compound	symmetry	system	theory	remark	result
an interstitial N2 molecule in amorphous InGaZnO4 (cooled at 3 K/ps)	-	at a site beside a void where it rests at charge 0 as an N2 molecule, with N bonded to no metal, and N bonded to no metal, Fermi level at the conduction band minimum, against N2 gas	HSE06 hybrid DFT	a learned potential made the glass; not checked against measurements; without dispersion; one site in one model; includes a lasting rearrangement of the glass	formation energy (charge 0) 1.29 eV
pristine AlN (101̄0) facet	-	surface N atom (bonded to 2 Al, and to S of the adsorbate; 0.4 Å above the adsorbate-free surface's top heavy atom) beside reacted SF6 (split into F3S (on N) and 3 × F (on Al)), adsorbed at a surface density of 1.08 × 10¹⁴ per cm²	r2SCAN on r2SCAN+rVV10 geometries	other products may be lower	Bader charge of N (ground state) -1.77 e
gas-phase dissociative ionization e⁻ + Ir(MeCp)(CO)2 → Ir(CO)2 + MeCp⁺ + 2 e⁻	-	-	B2GP-PLYP-D3(BJ)//ωB97X-D3(BJ)	not checked against measurements; a ground state's spin is unsure	thermochemical threshold energy at 0 K 12.27 eV
isolated Ne⁰–Kr⁰ atom pair	-	lowest electronic state found, head-on collision, vs. center-of-mass energy	scalar-relativistic CCSD(T)	the same calculation in r2SCAN missed its lab check on noble gases' repulsion below 80 eV	distance of closest approach (at 1000 eV) 0.4516 Å; distance of closest approach (at 3000 eV) 0.2956 Å
the gas-phase dissociative electron attachment e⁻ + AlMe2(OH2) → AlMe(OH2) + CH3⁻	-	-	CCSD(T)//ωB97X-D3(BJ)	not checked against measurements	thermochemical threshold energy at 0 K 2.02 eV
H₂S/r-SnO₂(110) (clean)	-	coverage 0.78 per nm², reacted: split into SH (on Sn) and H (on O), 1 S-H bond opened	r2SCAN+rVV10	not checked against measurements; depends on the slab's thickness	reactive adsorption energy from the gas (negative if exothermic) -2.13 eV
Nb	Im3̄m	suspended 0.99 nm diameter [111]-oriented nanowire, 12 atoms per unit cell	PBEsol + non-self-consistent spin-orbit coupling on rescaled r2SCAN geometries	the relaxation wasn't fully converged; functionals differ widely on its moments	density of states at the Fermi level 1.56 states/(eV atom)
gas-phase reaction GaF3 + H2S → GaF2(SH) + HF	-	-	PBE0-D3(BJ)	-	magnitude of the transition state's imaginary frequency 824 cm-1; S-H distance in the transition state (breaking bond) 1.582 Å; Ga-F distance in the transition state (breaking bond) 1.909 Å; F-H distance in the transition state (forming bond) 1.249 Å; Ga-S distance in the transition state (forming bond) 2.333 Å
Si(100)-(2×1):H,OH (one of each per dimer, OH at the same end of every dimer in a row)	-	band of the rock of CH2 bonded to C and N (mixed with the rock of CH3 bonded to C; the lower in wavenumber of 2 such; 3 modes per cell) at the reacting site after the step O-H* + Hf(NEtMe)4 → O-Hf(NEtMe)3* + HNEtMe, cell area 1.2 nm²	r2SCAN+rVV10	the product may have lower forms	harmonic wavenumber (intensity-weighted mean) 802 cm-1; harmonic wavenumber with D in place of H 591 cm-1
the second intermediate in the aqueous cleavage of the Si-N bond of Si(OH)F2-NHSiH3 (a cluster model of silicon nitride) by H3PO4	-	3 further explicit waters, etchant at 1 mol/L, associative path; at this point: adduct	B3LYP-D4/C-PCM	-	Si-N distance (bond to the leaving group) 1.938 Å
amorphous oxide of In and Ga in the atomic ratio 3:1	-	O atom (bonded to 2 In and 1 Ga at 1.85 to 2.13 Å), defect-free, melt-quenched sample 3	HSE06 on r2SCAN geometries	such values missed their lab check; a learned potential made the glass	quadrupole coupling C_Q of ¹⁷O 4.04 MHz
H/Ir(100) with 13.6 H atoms nm⁻² adsorbed on the originally clean surface	-	1.18 nm² surface cell	r2SCAN+rVV10	this method missed its lab check on level shifts	work function 5.62 eV; change in work function from the unmodified surface -0.12 eV
CH₂CH(ads) → CH₂(ads) + CH(ads) on Cu(111)	-	-	r2SCAN+rVV10//rev-vdW-DF2	the same calculation in rev-vdW-DF2 missed its lab check	activation barrier from the adsorbed reactant 1.58 eV
a-Ta₂O₅ with an OH site density of 4.7 sites/nm²	-	reaction MoCl5 → MoCl4* + Cl* at a full inhibitor layer of aniline (bound by aniline + OH* → C6H6N* + H2O; 3.9 per nm²), less one molecule per cell,, at a gas pressure of 10 Pa, in a 1.27 nm² simulation cell	transition-state theory on rev-vdW-DF2//r2SCAN+rVV10	not checked against measurements; an unconfirmed saddle; one patch of a glass that a learned potential made; the adsorbed precursor is ionized, so this holds only at about one per cell; the slab has a lower form; with estimated vibrations	log10 of the rate constant of the reaction from the adsorbed state in s⁻¹ (400 °C) 6.8
pristine MgO (100) facet	-	Cl atom (bonded to Mo, and to Mg of the surface) of intact adsorbed MoO2Cl2, adsorbed at a surface density of 0.71 × 10¹⁴ per cm²	r2SCAN ΔSCF on r2SCAN+rVV10 geometries	not checked against measurements; a bond of the surface opens	core-level Cl 2p3/2 binding-energy shift (relative to Cl bonded to Mo in gaseous MoO2Cl2) -3.32 eV; initial-state part of the Cl 2p3/2 shift (relative to Cl bonded to Mo in gaseous MoO2Cl2) -2.29 eV; final-state (screening) part of the Cl 2p3/2 shift (relative to Cl bonded to Mo in gaseous MoO2Cl2) -1.03 eV
near-interface Si dangling bond with three O back-bonds at SiO₂/Si-strained Si₀.₇₅Ge₀.₂₅(110)	-	in the amorphous SiO₂, 4.3 Å away from interface 2	HSE06 hybrid DFT	one site in one model; this method missed its lab check	effective correlation energy U (charge 0) 1.16 eV
Hacac* → acac* + H* on the Mo(110) surface	-	Hacac: acetylacetone (enol), acac: acetylacetonate	rev-vdW-DF2	this method missed its lab check	activation barrier from the adsorbed reactant 0.58 eV; energy of the transition state relative to the gas-phase reactant -1.98 eV
CuAu-I Ga₀.₅Al₀.₅As	-	interstitial Ag atom, ordered alloy, at the chemical-potential limit that minimizes the defect formation energy, μ_Ag = 0 eV referenced to the element	r2SCAN with HSE06 band edges	a lower state may be missing; not checked against measurements	formation energy with Fermi level at valence band top (charge +1) 1.16 eV; formation energy with Fermi level in mid gap 2.08 eV
an O vacancy in amorphous Ga-Zn oxide (Ga:Zn = 1:1)	-	162-atom sample no. 4, Fermi level at the conduction band minimum, against ½O2	HISS	a learned potential made the glass; not checked against measurements; corrected for the glass's own relaxation	lowest formation energy plus long-range migration barrier (charge +2) 6.29 eV
Ge	-	substitutional Zn, each chemical potential set to the energy per atom of the pure element	HSE06 hybrid DFT	an unsure finite-size correction; not checked against measurements	formation energy with Fermi level in mid gap 0.91 eV; most stable charge with Fermi level in mid gap -2 e; formation energy with Fermi level at valence band top (charge 0) 1.13 eV; formation energy with Fermi level at valence band top (charge -1) 1.34 eV; formation energy with Fermi level at valence band top (charge -2) 1.67 eV
reaction SiOF(g) → SiO(g) + F(g)	-	-	PBE0-D3(BJ)//ωB97X-D3(BJ)	not checked against measurements	bond dissociation energy at 0 K 3.66 eV
BAs	F-43m	Mg on B's site at the coherent twin boundary on (111), a rotation twin, charge -1, relative to its site in the bulk on the polar fault's lower-energy side	r2SCAN (VASP)	not checked against measurements; uncertain by about 0.005 eV from the potential step across the fault	site energy (1.1 Å from the fault's middle towards the anion face, in hexagonal stacking) -0.085 eV; site energy (1.7 Å from the fault's middle towards the cation face, in cubic stacking) -0.146 eV; site energy (3.8 Å from the fault's middle towards the anion face, in cubic stacking) 0.072 eV; site energy (4.5 Å from the fault's middle towards the cation face, in cubic stacking) 0.014 eV; site energy (6.6 Å from the fault's middle towards the anion face, in cubic stacking) 0.028 eV
H₂O₂-induced oxidation in water of the Si–Ge linkage in a SiH₂(GeH₃)–GeH₃ cluster representing SiGe	-	3 additional explicit water molecules, 1 M etchant, single-step oxidation, alternative to the lowest pathway found	LC-ωPBE-D3(BJ)/SMD//B3LYP-D4	this method missed its lab check; ωB97M-V's barriers for Ge and SiGe are far above those from measured etch rates	Gibbs energy barrier at 25 °C (largest rise from the reactants or any minimum reached first) 152.3 kJ/mol
isolated slab with 6 metal-atom layers built from bulk ferroelectric Pca21 HfO₂ in the (001) orientation	-	polar c axis, 1×2 supercell, 2 OH⁻ adsorbed on the positive surface and as many H⁺ on the negative, 1 Ca substituting for Hf and 1 O vacancy, all per 52 Å² cell, dopants in the central layers	PBEsol on r2SCAN+rVV10 geometries	not checked against measurements; sensitive to the arrangement of H; its sign can depend on which middle layer the dopants took	change on doping in the vacuum-level step (polarization's positive face minus polarization's negative face) -1.34 eV
disordered RuO₂ on Ru(0001) with an OH density of 3.8 nm⁻² (ruthenium native-oxide model)	-	reaction Ru(tmm)(CO)3 → Ru(tmm)(CO)2* + CO (Ru(tmm)(CO)3 = tricarbonyl(trimethylenemethane)ruthenium), 1.57 nm² supercell	optB88-vdW//r2SCAN+rVV10	not checked against measurements; its electronic state is in doubt; one patch of a glass that a learned potential made; other bonds change too	reaction energy (from the separated reactants to the separated products) 0.43 eV
corundum (Al₂O₃)	-	vacancy-Cl pair (V_Al–Cl_O), charge -1, spin 1/2, about C1 symmetry, nucleus: Al with 6 O at 1.82 to 2.00 Å, 1.88 Å from the atom with the most spin	DD-PBE0 on HSE06 geometries	the isotropic part lacks core polarization	isotropic ²⁷Al hyperfine coupling a -19.1 MHz; axial ²⁷Al hyperfine coupling b (A∥ = a + 2b) 1.40 MHz
Ge-S hydrolysis step in acidic wet etching of GeS₂ (modeled by the GeH₂(OH)-SGeH₃ cluster) with aqueous H₃O⁺	-	adduct-free direct pathway, 1 M etchant, 3 added explicit waters	PBE0-D3(BJ)/SMD//B3LYP-D4	this method missed its lab check; probably too high, as the hydronium must stay beside the bond	Gibbs energy of the reactant complex relative to the separated reactants (25 °C) 20.2 kJ/mol; Gibbs energy of the transition state relative to the separated reactants (Ge-O forms, Ge-S breaks and 2 H transfers, 25 °C) 96.4 kJ/mol; Gibbs energy of the product complex relative to the separated reactants (25 °C) 52.5 kJ/mol
the reaction CH2CHCH2O* + O* → CH2CHCHO* + OH* on Ru(0001)	-	-	rev-vdW-DF2	this method missed its lab check	activation barrier from the separately adsorbed reactants 1.63 eV
cubic CdS	F4̄3m	substitutional Zr on the Cd site, dopant-favourable growth limit, (Δμ_Zr, Δμ_Cd) = (-2.26, 0) eV with respect to the elements	r2SCAN with HSE06 band edges	not checked against measurements	formation energy with Fermi level at valence band top (charge +2) -2.11 eV; formation energy with Fermi level in mid gap 0.00 eV
isolated B⁰–Ta⁰ atom pair	-	lowest state found, referenced to the free atoms	scalar-relativistic CCSD(T)	not checked against measurements; lacks spin-orbit coupling, which matters here	interaction energy (1.5 Å apart) 0.970 eV; interaction energy (1.6 Å apart) -0.765 eV; interaction energy (1.8 Å apart) -2.226 eV
adsorbed F atom on the Al-terminated RuAl(100) surface precovered with 5.6 CH₃/nm²	-	surface cell area 1.07 nm²	r2SCAN+rVV10//rev-vdW-DF2	the same calculation in rev-vdW-DF2 missed its lab check on clean surfaces	adsorption energy (negative if bound) -5.35 eV; change in adsorption energy from the clean surface (positive if weaker) 0.36 eV
CH₃C adsorbed on Ni/Si-terminated NiSi(111)	-	surface cell area 1.16 nm²	rev-vdW-DF2	the surface itself rearranges	work function (6.9 per nm²) 3.80 eV; mean Bader charge per adsorbate (6.9 per nm²) -1.63 e; work function (8.6 per nm²) 3.69 eV; mean Bader charge per adsorbate (8.6 per nm²) -1.65 e; work function (9.5 per nm²) 3.69 eV; mean Bader charge per adsorbate (9.5 per nm²) -1.63 e